Simulation summary

Compound; Space group; Method; V/N [Å³/atom]
MgHfSe2; P63/mmc; r²SCAN+rVV10; 19.6
Gd₅O₁₂Sc₃; P2₁/c, #14; r²SCAN; 13.1
Mg₂NTe; P6₃/mmc, #194; r²SCAN; 16.7
Ba₉Bi₄C₆H₆Te₄I₅F₁₇; P3, #143; rev-vdW-DF2; 21.9
FeS₂Zn; P4̄m2, #115; r²SCAN; 19.4
AlHgSbTe; R3m, #160; r²SCAN+rVV10; 31.6
Zn2AsP; Pca21; r²SCAN+rVV10; 18.0
Cu2ZnGaSi2P3S3; P31; r²SCAN; 18.4
HfBeSi; P-6m2; r²SCAN+rVV10; 13.9
Ba₆In₂Ni; P6̄2m, #189; GGA-PBEsol; 39.0
Hf₂O; P4₂/mnm, #136; r²SCAN; 15.4
LiAl3Sb2Te2; P-4m2; r²SCAN+rVV10; 29.3